MnSO$_{4}$F in P$\bar{1}$ / r²SCAN+U / density 3.29 g/cm^3
ZrThSe$_{2}$S$_{2}$ in P2/m / r²SCAN+rVV10 / volume per atom 28.1 Å³/atom
ordered ScSn$_{0.5}$Ge$_{0.5}$ in C2/m / DFT-r2SCAN / E$_{form}$ -0.71 eV/atom
NaCdP in P4/nmm / DFT-r2SCAN / energy difference (half-Heusler minus reference structure) -4 meV/atom
Cs2HgSnO4 in I-4 / r²SCAN+rVV10 / volume per atom 20.8 Å³/atom
CuBiBaF$_{7}$ in Pna2$_{1}$ / DFT-r2SCAN / computed bandgap energy 1.59 eV
Ti$_{2}$BiO$_{6}$ in P$\bar{1}$ / r²SCAN+rVV10 / volume per atom 11.7 Å³/atom
TiMnCoO$_{4}$ in Imma / r²SCAN+U / volume per atom 11.3 Å³/atom
Cu$_{4}$TiAs$_{2}$P$_{2}$ in P2/m / r²SCAN+rVV10 / volume per atom 15.7 Å³/atom
FeTi$_{6}$C$_{7}$ in R$\bar{3}$ / DFT-r2SCAN / E$_{form}$ -0.70 eV/atom
SnGa$_{2}$Fe in Cm / DFT-r2SCAN / density 6.33 g/cm^3 / decomposition energy ΔE$_{d}$ (compound minus competing phases) 82 meV/atom / cohesive energy 3.40 eV/atom / Fermi-level density of states 0.24 per eV per atom
VNb$_{2}$N$_{3}$ in P$\bar{3}$m1 / DFT-PBEsol / total magnetic moment per atom 0.00 Bohr magnetons per atom
Pt$_{4}$Zr$_{3}$Sb$_{4}$ in I$\bar{4}$2m / DFT-r2SCAN / E$_{form}$ -1.02 eV/atom
Fe$_{9}$Zr$_{2}$Th (01$\bar{1}$2) in R$\bar{3}$m / DFT-r2SCAN / surface energy per unit area 2.24 J m⁻²
lithium monophosphide in P2$_{1}$/c / DFT-r2SCAN / E$_{form}$ -0.61 eV/atom
W$_{2}$HfO$_{6}$ in Pbcn / DFT-r2SCAN / E$_{form}$ -2.62 eV/atom